Calculated properties

We ran r²SCAN+rVV10 on a W atom (bonded to O and 4 Cl, and to 2 Ir of the surface) of intact adsorbed WOCl4 on bare Ir(111) (coverage 0.98 per nm²) (remark: partly dissociated, with a bond stretched by over 18%; at best metastable, as a reacted form is lower) and found that its bond length d(W-O) is 1.77 Å, its shortest W-Cl bond distance is 2.29 Å, its max. W-Cl bond distance is 2.78 Å, its closest W–Ir contact distance to the surface is 2.50 Å, its longest W–Ir(surf) bond length is 2.86 Å and its z − z(top heavy atom of the adsorbate-free surface) is 2.2 Å.